According to r²SCAN, Nb_Hf point defect close to the interface of amorphous HfO2 on amorphous SiO2 (distance to interface 2 = 0.2 Å, in a-HfO2, O coordination number 7) (remark: one site in one model; shallow levels aren't counted; includes a wider rearrangement of the stack) has a stable charge with the Fermi level at the VBM of amorphous HfO2 of 1 e and a stable charge with the Fermi level at the CBM of amorphous HfO2 of -3 e.